{"formula": "aqueous [Ge(C2H3O2)(OH)4]⁻", "case": "trigonal bipyramidal, singlet, ligand bound by 1 carboxyl O; ligand, in any protonation state: acetate", "xc": "B3LYP-D4/C-PCM with 12 explicit outer waters", "average bond distance between Ge and the carboxyl O of the ligand [Å]": 2.106, "average Ge–OH bond length [Å]": 1.810, "nHB donated to outer-shell waters": 3, "total number of HBs accepted from the outer solvating waters": 6}
{"formula": "[Ge(C2H3O2)(OH)3(H2O)](aq)", "case": "trigonal bipyramidal, singlet, ligand bound by 1 carboxyl O; ligand, in any protonation state: acetate", "xc": "B3LYP-D4/C-PCM with 12 explicit outer waters", "average bond distance between Ge and the carboxyl O of the ligand [Å]": 1.993, "average Ge–OH bond length [Å]": 1.786, "Ge–water bond distance (avg.) [Å]": 1.973, "nHB donated to outer-shell waters": 4, "total number of HBs accepted from the outer solvating waters": 5}
{"formula": "[Ge(C3H2O4)(OH)4]²⁻ in aqueous solution", "case": "trigonal bipyramidal, singlet, ligand bound by 1 carboxyl O; ligand, in any protonation state: malonate", "xc": "B3LYP-D4/C-PCM with 12 explicit outer waters", "remark": "a species often fell apart among outer waters", "average bond distance between Ge and the carboxyl O of the ligand [Å]": 2.219, "average Ge–OH bond length [Å]": 1.801, "nHB donated to outer-shell waters": 2, "total number of HBs accepted from the outer solvating waters": 9}